DFT results

mBEEF gives indium at the tin position in monoclinic CaPb₂SnTe₄ (#10) (1/4 substitution) a calculated max. energy gap near E_F of 0.254 eV and a calculated occupied-unoccupied gap of 0.000 eV.
HSE06 hybrid DFT predicts that triclinic Ag₄Zn₂Sn₂S₂Te₅I (#1) (middle pair) has a calculated max. energy gap near E_F of 0.365 eV and a calculated occupied-unoccupied gap of 0.365 eV.
revM11 predicts that trigonal RbCrS₂O₈ (#147) has a calculated max. energy gap near E_F of 10.95 eV, a calculated occupied-unoccupied gap of 10.95 eV and a highest spin magnetic moment among all atomic sites of 2.908 μB.
DFT (PBEsol) gives a neutral O vacancy (site 4 of 4) in MgTiNb2O8 (C2) (24-atom cell) a calculated max. energy gap near E_F of 2.142 eV and a calculated occupied-unoccupied gap of 0.169 eV.